Crystal, System, Theory, Remark, Result
SiO2(101) surface (α-cristobalite) bearing 4.9 OH/nm² as single silanols, "reaction O-H* + VO(OiPr)3 → O-VO(OiPr)2* + iPrOH (first ligand exchange), in-plane supercell area 1.63 nm²", RPBE//r2SCAN+rVV10, not checked against measurements, "adsorption energy prior to reaction, negative for binding 0.33 eV; reaction energy from separated reactants to separated products -0.01 eV; ΔE_rxn from the separated reactants to the separated products, at the most favourable site found -0.03 eV; product-complex energy relative to the separated reactants (products adsorbed, not yet desorbed) 0.79 eV; E_des of the gaseous product -0.80 eV"
H-covered Si(111) with one adatom bound to each topmost Si, "etch step (*Si)GeHF2 + HF(g) → *SiH + GeHF3(g) (HF breaking the last Ge-Si back bond), A_cell = 1.15 nm²", RPBE//r2SCAN+rVV10, not checked against measurements, pre-reaction adsorption energy (negative = favorable) -0.15 eV; reaction energy from separated reactants to separated products -0.28 eV; adsorbed product complex energy with respect to the isolated reactants -0.12 eV; desorption energy of the gas-phase product -0.16 eV
bare β-Si3N4(0001), "etch step CF4(g) → CF2 (on 1 N) + 2 F (each on 1 Si) (CF4 breaking its C-F bond), 1.50 nm² cell", HSE06-D3(BJ)//r2SCAN+rVV10, "not checked against measurements; the surface is metastable, as it has a lower form", "pre-reaction adsorption energy, negative for a bound state -0.27 eV; reaction energy referenced to the separated reactants -4.67 eV"